DFT results

At the rev-vdW-DF2 level, solid Sr(diglyme)(C2H12B2N)2 (C2H12B2N has SMILES [BH3-][N+]([BH3-])(C)C) (molecular crystal, space group Pnma, 4 formula units per primitive cell, hypothetical packing copied from the Ca analogue) shows an average length of the Sr–O bonds of 2.595 Å, an average length of the Sr–B bonds of 2.977 Å, a shortest H···H contact between neighboring molecules of 2.03 Å, a nearest B–H distance between neighboring molecules of 2.74 Å and a nearest C–H distance between neighboring molecules of 2.85 Å.